We ran PBEsol on a neutral N vacancy (site 1 of 3) in TaMo3CN3 [P3m1] (32-atom cell) and found that its density of states N(E) averaged over approximately E$_F$ ± 0.4 eV is 0.347 states/eV per atom.
We ran LDA on Ge substituting for Si in YAu2Si2 [I4/mmm] (1 in 10) and found that its density of states N(E) averaged over approximately E$_F$ ± 0.4 eV is 0.249 states/eV per atom.
When Nb$_2$In$_5$ [P4/mbm, no. 127] is calculated with HSE06, the density of states N(E) averaged over approximately E$_F$ ± 0.4 eV is 0.344 states/eV per atom.
We ran SOGGA on ScZnGe [P6$_3$/mmc, no. 194] and found that its density of states N(E) averaged over approximately E$_F$ ± 0.4 eV is 0.244 states/eV per atom.
When PdPtSi$_4$ [Fdd2, no. 43] is calculated with AM05 (remark: doubtful: the k-mesh, or the interpolation on it, may be too coarse), the density of states N(E) averaged over approximately E$_F$ ± 0.4 eV is 0.340 states/eV per atom.
When Be replacing Ru in modified-fluorite RuO$_2$ (1 of 8 replaced) is calculated with r2SCAN+D3(BJ), the density of states N(E) averaged over approximately E$_F$ ± 0.4 eV is 0.510 states/eV per atom.
We ran HSE06 on a neutral Hf monovacancy (site 6 of 8) in Hf$_8$CN$_5$ [Cm, no. 8] (28 atoms per supercell) and found that its density of states N(E) averaged over approximately E$_F$ ± 0.4 eV is 0.304 states/eV per atom.
When Pd$_{12}$CuSn$_6$ [R$\bar{3}$, no. 148] is calculated with r2SCAN, the density of states N(E) averaged over approximately E$_F$ ± 0.4 eV is 0.352 states/eV per atom.